- stillwellite-type lead borophosphate: HSE lowest photon energy hν with α ≥ 10 μm⁻¹ 6.425 eV, optical reflectance for 589 nm light 8.395 %, n(589 nm) 1.816, Im(ñ) at 589 nm 0.000, n(193 nm) 2.398, Im(ñ) at 193 nm 0.146
- In<sub>2</sub>Al<sub>6</sub>Sb<sub>5</sub>As<sub>3</sub> (P3m1), -1% biaxial strain in the (0001) plane: HSE lowest photon energy hν with α ≥ 10 μm⁻¹ 2.747 eV, optical reflectance for 589 nm light 31.89 %, n(589 nm) 3.587, Im(ñ) at 589 nm 0.164, n(193 nm) 1.137, Im(ñ) at 193 nm 2.509